Simulation summary

Within HSE06 on r2SCAN geometries, an O atom (bonded to 2 In and 1 Ga; 3.45 Å from the defect) at an O vacancy holding one H (charge +1; as H on metal; the missing O was bonded to 1 In and 2 Ga; nearest metals Ga at 1.8 Å, In at 1.9 Å, Ga at 2.2 Å, Ga at 3.6 Å and Ga at 3.7 Å) in a-InGaZnO (In:Ga:Zn = 1:2:1) (remark: such values missed their lab check; a learned potential made the glass; includes a lasting rearrangement of the glass) is found to have a ¹⁷O QCC (C_Q) of 5.26 MHz.
the gas-phase dissociative ionization e⁻ + CCl2BrI → CCl2I⁺ + Br + 2 e⁻ was studied in B2GP-PLYP-D3(BJ)//ωB97X-D3(BJ) (remark: this method's mean absolute error is over its lab check's limit), where its minimum energy thermochemically required for the reaction at 0 K equals 9.94 eV.